First-principles data

Sc3S4 (C2/m) by r²SCAN, from the optical spectrum → ħω_p (Drude) 2.17 eV
GaGe2 (I41/amd), wavelength: 830, thickness: 10 by r²SCAN, from the optical spectrum → ħω_p (Drude) 4.72 eV
ordered ScTe0.5S0.5 (P6_3/mmc) by r²SCAN, from the optical spectrum → ħω_p (Drude) 2.16 eV
Sn3S4 (Pm-3m) by r²SCAN+rVV10, from the optical spectrum → ħω_p (Drude) 5.11 eV
La8Mg2P3S6 (P-3m1) by r²SCAN+rVV10, from the optical spectrum → ħω_p (Drude) 3.24 eV
AgPdMg2GeSb (Pmm2) by r²SCAN+rVV10, from the optical spectrum → ħω_p (Drude) 5.44 eV
LiMgSn (F-43m) by r²SCAN, from the optical spectrum → ħω_p (Drude) 5.70 eV
CoCu7Ga8Al8 (F-43m) by r²SCAN, from the optical spectrum → ħω_p (Drude) 6.88 eV
Al4Cu2Li (R-3m) by r²SCAN, from the optical spectrum → ħω_p (Drude) 6.29 eV
TiZr2Lu5N8 (C2/m) by r²SCAN, from the optical spectrum → ħω_p (Drude) 5.26 eV
WTi2Zr2Ba5N10 (P4), wavelength: 1550, thickness: 10 by r²SCAN+rVV10, from the optical spectrum → ħω_p (Drude) 1.93 eV
WTaTiMg2N5 (P6_3mc) by r²SCAN, from the optical spectrum → ħω_p (Drude) 3.49 eV